Calculated properties

| formula | space group | case | functional | a [angstrom] | unit-cell edge length c [angstrom] | doped-site bond distance d_avg, averaged over the 9 nearest neighbours [angstrom] | relative change in volume per atom [%] |
|---|---|---|---|---|---|---|---|
| alpha-VSr2O4 | I4/mmm, no. 139 | point defect Y_Sr, site fraction 1/10 | r²SCAN | 3.789 | 12.66 | 2.522 | -0.643 |